DFT results

When a C atom (in C5H4F3O2, which has no bond to the surface; bonded to 3 F and C) of reacted trifluoroacetylacetone (enol) (split into C5H4F3O2 (with no bond to the surface) and H (on N)) on β-Si<sub>3</sub>N<sub>4</sub>(0001) surface with 6.0 NH<sub>2</sub> and 6.0 NH groups per nm² (coverage 0.67 × 10¹⁴ cm⁻²) is calculated with PBEsol ΔSCF on r2SCAN+rVV10 geometries (remark: its lab check passed, but had no case like this; other products may be lower; less sure, as electrons probably drifted into a level that the hole pulls down), the C 1s core ionization energy (relative to the vacuum level of the surface with no adsorbate, calibrated using one experimental peak) is 295.85 eV.
We ran PBEsol ΔSCF on r2SCAN+rVV10 geometries on a C atom (in a molecule with no bond to the surface; bonded to 3 H and Pt; one of 3 alike) of intact adsorbed Pt(MeCp)Me3 on amorphous Al2O3 with 7.2 OH per nm² (coverage 0.90 per nm²) (remark: its lab check passed, but had no case like this; one small patch, and a learned potential made the glass; the surface is metastable, as it has a lower form) and found that its C 1s core ionization energy (relative to the vacuum level of the surface with no adsorbate, calibrated using one experimental peak) is 288.77 eV.